Simulation summary

formula & space group & method & result \\
\hline
Ba$_{2}$PtAu & Fm$\bar{3}$m, cubic & DFT-r2SCAN & free-carrier plasma frequency 4.70 eV; RMS Fermi velocity 7.35 ×10⁵ m/s; ρλ 17.1 ×10⁻¹⁶ Ω m² \\
La$_{3}$Ga$_{4}$Al$_{7}$ & C2/m, monoclinic & DFT-r2SCAN & free-carrier plasma frequency 3.56 eV; RMS Fermi velocity 6.21 ×10⁵ m/s; ρλ 25.8 ×10⁻¹⁶ Ω m²; lowest free-carrier plasma energy 3.21 eV; highest plasma frequency ω$_{p}$ in any direction 3.74 eV; ρ$_{0λ}$ along the best axis 22.9 ×10⁻¹⁶ Ω m² \\
Sc$_{4}$PdGa$_{2}$Al & R$\bar{3}$m, rhombohedral & DFT-r2SCAN & free-carrier plasma frequency 3.37 eV; RMS Fermi velocity 3.99 ×10⁵ m/s; ρλ 18.5 ×10⁻¹⁶ Ω m²; lowest free-carrier plasma energy 3.28 eV; highest plasma frequency ω$_{p}$ in any direction 3.42 eV; ρ$_{0λ}$ along the best axis 18.0 ×10⁻¹⁶ Ω m² \\
L12 Pd$_{3}$Pt & - & DFT-r2SCAN & free-carrier plasma frequency 7.02 eV; RMS Fermi velocity 4.56 ×10⁵ m/s; ρλ 5.55 ×10⁻¹⁶ Ω m²; degree of transport spin polarisation -9 % \\
TaRu$_{3}$ & I4/mmm, tetragonal & DFT-r2SCAN & free-carrier plasma frequency 5.95 eV; RMS Fermi velocity 4.52 ×10⁵ m/s; ρλ 6.80 ×10⁻¹⁶ Ω m²; lowest free-carrier plasma energy 5.05 eV; highest plasma frequency ω$_{p}$ in any direction 6.36 eV; ρ$_{0λ}$ along the best axis 5.98 ×10⁻¹⁶ Ω m² \\
Ba$_{2}$Ag$_{4}$Zn$_{3}$Ga & P$\bar{4}$m2, tetragonal & DFT-r2SCAN & free-carrier plasma frequency 3.89 eV; RMS Fermi velocity 5.15 ×10⁵ m/s; ρλ 18.4 ×10⁻¹⁶ Ω m²; lowest free-carrier plasma energy 3.29 eV; highest plasma frequency ω$_{p}$ in any direction 4.17 eV; ρ$_{0λ}$ along the best axis 16.1 ×10⁻¹⁶ Ω m² \\
YPd6Au6 & Immm & DFT-r2SCAN & free-carrier plasma frequency 4.66 eV; RMS Fermi velocity 5.87 ×10⁵ m/s; ρλ 14.2 ×10⁻¹⁶ Ω m²; lowest free-carrier plasma energy 4.52 eV; highest plasma frequency ω$_{p}$ in any direction 4.85 eV; ρ$_{0λ}$ along the best axis 12.7 ×10⁻¹⁶ Ω m² \\
SrPdAgSi2 & I-4m2 & DFT-r2SCAN & free-carrier plasma frequency 5.32 eV; RMS Fermi velocity 7.19 ×10⁵ m/s; ρλ 13.0 ×10⁻¹⁶ Ω m²; lowest free-carrier plasma energy 4.86 eV; highest plasma frequency ω$_{p}$ in any direction 6.13 eV; ρ$_{0λ}$ along the best axis 10.1 ×10⁻¹⁶ Ω m² \\
CuAl & P2$_{1}$2$_{1}$2$_{1}$, orthorhombic & DFT-r2SCAN & free-carrier plasma frequency 3.74 eV; RMS Fermi velocity 5.43 ×10⁵ m/s; ρλ 21.0 ×10⁻¹⁶ Ω m²; lowest free-carrier plasma energy 3.46 eV; highest plasma frequency ω$_{p}$ in any direction 3.91 eV; ρ$_{0λ}$ along the best axis 20.0 ×10⁻¹⁶ Ω m² \\
FeCo$_{5}$In$_{4}$ & P4/mmm, tetragonal & DFT-r2SCAN & free-carrier plasma frequency 4.02 eV; RMS Fermi velocity 4.59 ×10⁵ m/s; ρλ 14.6 ×10⁻¹⁶ Ω m²; lowest free-carrier plasma energy 2.87 eV; highest plasma frequency ω$_{p}$ in any direction 4.48 eV; ρ$_{0λ}$ along the best axis 11.8 ×10⁻¹⁶ Ω m² \\
Ca$_{2}$Pd$_{2}$ZnGa & Ibam, orthorhombic & DFT-r2SCAN & free-carrier plasma frequency 4.32 eV; RMS Fermi velocity 5.57 ×10⁵ m/s; ρλ 16.5 ×10⁻¹⁶ Ω m²; lowest free-carrier plasma energy 2.30 eV; highest plasma frequency ω$_{p}$ in any direction 5.05 eV; ρ$_{0λ}$ along the best axis 12.4 ×10⁻¹⁶ Ω m² \\
potassium cerium fluoride K3CeF8 & Pm-3m, cubic & DFT-r2SCAN & free-carrier plasma frequency 0.59 eV; RMS Fermi velocity 0.57 ×10⁵ m/s; ρλ 86.5 ×10⁻¹⁶ Ω m²; degree of transport spin polarisation -100 % \\